Simulation summary

orthorhombic RhGeO4 in Cmmm, #65, +2% uniaxial strain along [010]; PBEsol; N(E) within ~0.2 eV of E_F 0.506 states/eV per atom; strain energy E_s 6.281 meV/atom; uniaxial tensile stress (negative in compression) 9.678 GPa
YAgSSe in Cmm2; r2SCAN; D_calc 5.509 g cm⁻³; average nearest-neighbour interatomic distance 2.681 Å; lattice constant a 9.186 Å; lattice constant b 9.683 Å; unit cell dimension c 4.172 Å; smallest separation between any silver atom and another atom 2.636 Å